DFT results

Q: What does r²SCAN+rVV10 give for MoCl5 adsorbed on a full inhibitor layer of dichlorodimethylsilane (bound by SiMe2Cl2 + H* → SiC2H6Cl* + HCl; 2.8 per nm²) on amorphous SiO2 film surface with an areal OH density of 4.1/nm² (supercell area of 1.45 nm²) (remark: one patch of a glass that a learned potential made; the slab has a lower form)?
A: The shortest distance from the molecule's Cl to an inhibitor's Cl is 3.40 Å, the height of the precursor's Mo above the undisturbed layer's top heavy atom is 1.5 Å and the net Bader charge of the adsorbed molecule is -0.02 e.